DFT results

a-SiO2 with an OH site density of 4.1 sites/nm², full inhibitor layer of imidazole (bound by imidazole → imidazole*), lateral cell area 1.45 nm², 4.8 molecules per square nanometre; transition-state theory on HSE06-D3(BJ)//r²SCAN+rVV10 (remark: r2SCAN+rVV10 missed its lab check on layers' densities and losses; one patch of a glass that a learned potential made; the slab has a lower form; this layer may not form); log10 of the rate constant of molecular desorption in s⁻¹ (150 °C) 8.4; log10 of the rate constant of molecular desorption in s⁻¹ (250 °C) 10.1; log10 of the rate constant of molecular desorption in s⁻¹ (350 °C) 11.2; log10 of the rate constant of molecular desorption in s⁻¹ (450 °C) 11.9